Calculated properties

| formula | space group | functional | result |
|---|---|---|---|
| tetragonal WOI₄ | I4/m, tetragonal | vdW-DF2 | isotropic shear modulus μ (Hill approximation) 10.97 GPa; E_VRH 28.20 GPa; ν (Hill average) 0.285 |
| cubic Pt-Sn compound Pt₇Sn | Fm3̄m, cubic | GFN1-xTB (tight binding) | isotropic shear modulus μ (Hill approximation) 13.28 GPa; E_VRH 39.00 GPa; elastic tensor component C11 235.1 GPa; elastic tensor component C12 190.8 GPa; elastic tensor component C44 9.30 GPa; ν (Hill average) 0.468 |
| tetragonal AgCuCdSnTe₄ | I4̄, tetragonal | MACE-MPA-0 (machine-learned potential) | isotropic shear modulus μ (Hill approximation) 12.46 GPa; E_VRH 33.65 GPa; elastic tensor component C11 47.87 GPa; elastic tensor component C12 34.21 GPa; elastic tensor component C13 32.15 GPa; elastic tensor component C33 45.17 GPa |
| rhombohedral ZnSnPAs | R3m, rhombohedral | PET-OMAD-S (machine-learned potential) | isotropic shear modulus μ (Hill approximation) 30.16 GPa; E_VRH 77.38 GPa; elastic tensor component C11 115.0 GPa; elastic tensor component C12 43.60 GPa; elastic tensor component C13 27.03 GPa; elastic tensor component C33 110.6 GPa |
| tetragonal In-Au-Cu compound In₄AuCu | I422, tetragonal | PET-MAD-S 1.6 (machine-learned potential) | isotropic shear modulus μ (Hill approximation) 15.14 GPa; E_VRH 41.93 GPa; elastic tensor component C11 88.11 GPa; elastic tensor component C12 38.34 GPa; elastic tensor component C13 50.52 GPa; elastic tensor component C33 93.58 GPa |
| rhombohedral In₅Ga₂P₃Bi₄ | R3m, rhombohedral | PET-MAD-S 1.6 (machine-learned potential) | isotropic shear modulus μ (Hill approximation) 18.70 GPa; E_VRH 49.21 GPa; elastic tensor component C11 65.59 GPa; elastic tensor component C12 30.81 GPa; elastic tensor component C13 31.21 GPa; elastic tensor component C33 85.29 GPa |
| triclinic RbCdBiBr₃Cl₃ | P1, triclinic | GGA-PBEsol | isotropic shear modulus μ (Hill approximation) 4.48 GPa; E_VRH 11.98 GPa; ν (Hill average) 0.337; aggregate compressional wave velocity V_P 2.148 km s⁻¹; transverse wave speed c_T in a polycrystalline solid 1.065 km s⁻¹ |
| cubic V-Rh compound VRh₇ | Fm3̄m, cubic | GFN1-xTB (tight binding) | isotropic shear modulus μ (Hill approximation) 123.2 GPa; E_VRH 305.2 GPa; elastic tensor component C11 326.2 GPa; elastic tensor component C12 128.9 GPa; elastic tensor component C44 143.0 GPa; ν (Hill average) 0.239 |